* Bi2Th3As (space group C2/m, monoclinic): r²SCAN+rVV10 bulk modulus K 85 GPa
* Li2MgF4 (space group Pbam): r²SCAN+rVV10 bulk modulus K 70 GPa
* RhNb5Ta6 (space group Immm, orthorhombic): DFT-PBEsol bulk modulus K 206 GPa
* leucophane (BeCaNaSi2O6F): DFT-r2SCAN bulk modulus K 102 GPa
* SnKAs (space group P6_3mc, hexagonal): r²SCAN+rVV10 bulk modulus K 31 GPa
* Mg2Mn6CN (space group P4/mmm): DFT-r2SCAN bulk modulus K 101 GPa
* Be3Co4B (space group P4/mmm, tetragonal): DFT-PBEsol bulk modulus K 242 GPa
* Al2GaTe3 (space group C2/m, monoclinic): r²SCAN+rVV10 bulk modulus K 22 GPa
* Lu2Ru2O7 (space group Fd-3m): DFT-r2SCAN bulk modulus K 216 GPa
* Pt4Sr2As3 (space group I-4m2, tetragonal): DFT-r2SCAN bulk modulus K 111 GPa
* Zn4MgO5 (space group P3m1, trigonal): DFT-r2SCAN bulk modulus K 145 GPa
* RaMn2O(AsO4)2 (space group C2): r²SCAN+U bulk modulus K 58 GPa